First-principles data

The band of the O-H stretch of OH bonded to Si (2 modes per cell) at the reacting site before the step O-H* + Si(nPr)(OMe)3 → O-Si(OMe)3* + C3H8 on amorphous SiO2 with 4.1 OH per nm² (1.5 nm² cell) was studied in r2SCAN+rVV10 (remark: such values missed their lab check in r2SCAN+rVV10; one small patch, and a learned potential made the glass), where its intensity-weighted harmonic frequency ΣI_iω_i/ΣI_i equals 3843 1/cm, its ν<sub>anh</sub> (Morse estimate) equals 3657 1/cm and its harmonic frequency with H replaced by D equals 2799 1/cm.

Within PBEsol, the band of the Al-N stretch of NH bonded to Al and Hf (one mode per cell) at the reacting site after the step N-H* + Hf(NMe2)4 → N-Hf(NMe2)3* + HNMe2 on AlN(10-10), with one NH2 on each top Al and one H on each top N (0.9 nm² cell) (remark: the product may have lower forms) is found to have a vibrational frequency in the harmonic approximation of 784 1/cm.